{"formula": "oxygen vacancy, amorphous InGaZnO4, 3 K/ps cooling", "case": "mean of O bonded to 2 Ga and 1 Zn", "xc": "r²SCAN", "remark": "a learned potential made the glass; not checked against measurements", "energy referenced to the average over O sites, charge +2 [eV]": 0.16}